| Compound | Symmetry | Method | Result |
|---|---|---|---|
| Ag₂NiGaF₈ | P2/m | HSE06 | computed least direct gap 0.74 eV |
| CaNi₂(PO₄)₂ | R-3 | r2SCAN+U | computed least direct gap 4.33 eV |
| Cu₂HgSiTeS₃ | Cm | HSE06 | computed least direct gap 1.25 eV; computed band gap with spin-orbit coupling 1.21 eV; computed least direct gap with spin-orbit coupling 1.21 eV |
| C₁₃H₁₂F₃IN₂ | P-1 | HSE06 | computed least direct gap 4.43 eV; computed band gap with spin-orbit coupling 4.38 eV; computed least direct gap with spin-orbit coupling 4.43 eV |